First-principles data

| compound | space group | theory | remark | energy of mixing ΔE_mix (reference states: PaO₂ and PaS₂, both in space group Fm3̄m) [meV per atom] |
|---|---|---|---|---|
| Pa₄S₇O | P4̄3m | LDA | doubtful: it includes the strain energy of another functional's geometry | 145.9 |